## Al₄Cu₅LiMg₃Se₁₆Zn₄ [P1]
DFT (r2SCAN) results
ion-clamped dielectric constant (r²SCAN): 6.36

## F₄Hg₃Zn [P2₁/c]
DFT (r2SCAN) results
ion-clamped dielectric constant (r²SCAN): 5.81

## BBe₂N₄P [Pc]
DFT (r2SCAN) results
ion-clamped dielectric constant (r²SCAN): 4.40

## As₂H₆Si₃ [I-43m]
DFT (r2SCAN) results
ion-clamped dielectric constant (r²SCAN): 3.31

## Ag₂₄Br₈OS₇ [P-1]
DFT (r2SCAN) results
ion-clamped dielectric constant (r²SCAN): 6.73

## AcAs [Fm-3m]
DFT (r2SCAN) results
ion-clamped dielectric constant (r²SCAN): 13.86

## CaMg₂Te₃ [P6₃/mmc]
DFT (r2SCAN) results
ion-clamped dielectric constant (r²SCAN): 6.95

## Sn3BN3 [P63/m]
DFT (r2SCAN) results
ion-clamped dielectric constant (r²SCAN): 18.30

## Cs2Pd3Te4 [Fmmm]
DFT (r2SCAN) results
ion-clamped dielectric constant (r²SCAN): 8.41

## NbO₅V [Pnma]
DFT (r2SCAN) results
ion-clamped dielectric constant (r²SCAN): 4.84

## Al₂As₄BeSi [Pc]
DFT (r2SCAN) results
ion-clamped dielectric constant (r²SCAN): 8.92

## O₂RbSc [P6₃/mmc]
DFT (r2SCAN) results
ion-clamped dielectric constant (r²SCAN): 3.77

## CdLi₂Te₄Ti [I-42m]
DFT (r2SCAN) results
ion-clamped dielectric constant (r²SCAN): 6.97

## Cd₁₁Hg₉S₁₆Te₄ [P-4]
DFT (r2SCAN) results
ion-clamped dielectric constant (r²SCAN): 8.11

## F₂O₄Zn₅ [Pmn2₁]
DFT (r2SCAN) results
ion-clamped dielectric constant (r²SCAN): 3.80

## Zn5P2Se2 [P-4m2]
DFT (r2SCAN) results
ion-clamped dielectric constant (r²SCAN): 9.01